DFT results

4H-SiC (#186), O<sub>C</sub> center, 4H, C(h) site, q = +1, S = 1/2, n<sub>def</sub> = 1×10²⁰ cm⁻³, no phonon-carrier scattering
functional: HSE06 (partly with r2SCAN force constants) + T-matrix and Boltzmann transport
remark: the same calculation in r2SCAN missed its lab check on dopants that give free carriers; the defect's scattering is probably a little low; leaves out scattering by the defect's spin or reorientation; from a small supercell, whose images affect the defect strongly
lattice thermal conductivity at 300 K (perpendicular to c): 223 W/(m K)
lattice thermal conductivity at 300 K (along c): 207 W/(m K)